Calculated properties

* pristine amorphous HfO$_{2}$, tricarbonyl(trimethylenemethane)ruthenium adsorbed on a full inhibitor layer of aniline (bound by aniline → C6H6N* + H*; 1.7 per nm²), 1.19 nm² periodic slab model: transition-state theory on r2SCAN+rVV10 (remark: not checked against measurements; one patch of a glass that a learned potential made; with estimated vibrations) activation energy of non-dissociative desorption at 250 °C (Arrhenius) 0.66 eV, log10(A$_{des}$ / s⁻¹) for molecular desorption at 250 °C 17.6, decadic logarithm of the molecular desorption rate constant in s⁻¹ at 150 °C 9.7, decadic logarithm of the molecular desorption rate constant in s⁻¹ at 250 °C 11.2, decadic logarithm of the molecular desorption rate constant in s⁻¹ at 350 °C 12.2